Calculated properties

| formula | system | theory | remark | spin-up minus spin-down s-electron count in the atomic PAW sphere [electrons] | p spin population ρp inside the atom's PAW sphere [electrons] |
|---|---|---|---|---|---|
| amorphous InGaZnO4 generated with a cooling rate of 3 K/ps | O atom (neighbours Zn at 1.99 Å (which has 5 O), Zn at 2.03 Å (5 O), Zn at 2.06 Å (4 O), In at 2.19 Å (4 O); 3.07 Å from the defect) at an O vacancy holding one H (charge 0; as H on metal; the missing O was bonded to 1 In, 1 Ga and 1 Zn; nearest metals Ga at 2.0 Å, In at 2.0 Å, Zn at 2.1 Å, Zn at 2.8 Å and Ga at 3.0 Å) | r2SCAN | a learned potential made the glass; it may ionize in a larger cell; this form is never the stable one in HSE06 | 0.008 | 0.047 |